Calculated properties

monoclinic chromium niobium sulfide (CrNbS5) (space group P2_1/m) by r²SCAN+rVV10 (remark: the magnetic order is undecided) → net magnetic moment μ 0.38 Bohr magnetons per atom
monoclinic KP3Si2 (space group C2/c) by DFT (r2SCAN) → net magnetic moment μ 0.00 Bohr magnetons per atom
Ba16MgMn7I48 (space group P-1) by r²SCAN+U+rVV10 (remark: the magnetic order is undecided) → net magnetic moment μ 0.07 Bohr magnetons per atom
SnSb4Se8 (space group F-43m) by r²SCAN+rVV10 → net magnetic moment μ 0.00 Bohr magnetons per atom
monoclinic barium indium phosphide (BaIn2P2) (space group P2_1/m) by DFT (r2SCAN) → net magnetic moment μ 0.00 Bohr magnetons per atom
tetragonal tantalum niobium boride (TaNb4B4) (space group I4/m) by DFT (r2SCAN) → net magnetic moment μ 0.00 Bohr magnetons per atom
Cd2Al2O5 (space group R3m) by DFT (r2SCAN) → net magnetic moment μ 0.00 Bohr magnetons per atom
Li4Hf3S8 (space group R-3m) by r²SCAN+rVV10 → net magnetic moment μ 0.00 Bohr magnetons per atom
tetragonal palladium tin phosphide (Pd7SnP2) (space group I4/mmm) by DFT (r2SCAN) → net magnetic moment μ 0.00 Bohr magnetons per atom
tetragonal barium gallium nitride (BaGaN) (space group P4/nmm) by r²SCAN+rVV10 → net magnetic moment μ 0.00 Bohr magnetons per atom
monoclinic lithium zinc tin oxide (Li2ZnSnO4) (space group P2/m) by hybrid DFT (HSE06) → net magnetic moment μ 0.00 Bohr magnetons per atom
L12 Pd3Sn (space group Pm-3m) by DFT (PBEsol) → net magnetic moment μ 0.00 Bohr magnetons per atom
hexagonal lanthanum rhodium platinum boride (LaRh3PtB) (space group P6/mmm) by DFT (r2SCAN) → net magnetic moment μ 0.00 Bohr magnetons per atom
hexagonal zirconium lead nitride (Zr2PbN) (space group P6_3/mmc) by DFT (r2SCAN) → net magnetic moment μ 0.00 Bohr magnetons per atom
monoclinic rubidium strontium zinc oxide (Rb2SrZn2O4) (space group C2/m) by DFT (r2SCAN) → net magnetic moment μ 0.00 Bohr magnetons per atom
orthorhombic intermetallic HfIrGa (space group Pnma) by DFT (r2SCAN) → net magnetic moment μ 0.00 Bohr magnetons per atom